Simulation summary

- Y2MnRh4P3 (P-4m2): r2SCAN electric field gradient (EFG) V_zz at yttrium nuclei -3.06 ×10²¹ V/m², EFG asymmetry parameter η at the Y site 0.44, electric field gradient (EFG) V_zz at manganese nuclei 0.36 ×10²¹ V/m², EFG asymmetry parameter η at the Mn site 0.00, magnitude of the Mn quadrupole coupling constant 2.85 MHz, highest ν_NQR(Mn) 0.855 MHz
- orthorhombic Fe5B2 (#65): r2SCAN shear modulus μ 123 GPa, E 309 GPa, transverse contraction ratio 0.25, mass per unit volume 7.34 g/cm³, B 207 GPa, A^U 0.17